Simulation summary

We ran r2SCAN meta-GGA on the (0001) surface of La5Si3O13 (space group P63/m) and found that its E_surf is 0.75 J m⁻². When a (331) slab of PbIn8O8 (space group Fm-3m, #225) is calculated with r2SCAN meta-GGA, the E_surf is 0.42 J m⁻². We ran r2SCAN meta-GGA on the (116) surface of HfZrCu (space group I4mm) and found that its E_surf is 2.05 J m⁻². When a (130) slab of YNiAl2 (space group Cmcm, #63) (NM calculation) is calculated with r2SCAN meta-GGA, the E_surf is 1.58 J m⁻². When the (401) surface of YZr5N4 (space group C2/m) is calculated with r2SCAN meta-GGA, the E_surf is 1.96 J m⁻². We ran r2SCAN meta-GGA on a (001) slab of Zr8Tc (space group C2/m, #12) and found that its E_surf is 1.62 J m⁻². We ran r2SCAN meta-GGA on a (01-12) slab of AuSiAs (space group R3m, #160) (remark: may be polar) and found that its E_surf is 0.80 J m⁻². When a (100) slab of ordered Nb3Sn0.25Ge0.75 (space group Fm-3, #202) is calculated with r2SCAN meta-GGA, the E_surf is 2.14 J m⁻². When the (102) surface of InSn2Br5 (space group I4/mcm) is calculated with r2SCAN+rVV10, the E_surf is 0.20 J m⁻². We ran r2SCAN meta-GGA on a (021) slab of Be2GeO4 (space group Pnma, #62) and found that its E_surf is 0.93 J m⁻². When a (111) slab of HfTaNi (space group P4/mbm, #127) (NM calculation) is calculated with r2SCAN meta-GGA, the E_surf is 2.48 J m⁻². We ran r2SCAN+rVV10 on a (111) slab of TlHg3Cd3SnAs3Se12 (space group P1, #1) and found that its E_surf is 0.43 J m⁻². We ran r2SCAN meta-GGA on a (0001) slab of Fe4CoGe2 (space group R-3m, #166) and found that its E_surf is 1.09 J m⁻². When the (011) surface of LaNdRhIrO6 (space group P21) is calculated with r2SCAN meta-GGA (remark: may be polar), the E_surf is 1.69 J m⁻². We ran r2SCAN+rVV10 on a (311) slab of BeCd2ZnAs8 (space group C222, #21) and found that its E_surf is 0.70 J m⁻². When a (211) slab of NiRuAl2 (space group P4/mmm, #123) (NM calculation) is calculated with r2SCAN meta-GGA, the E_surf is 2.54 J m⁻².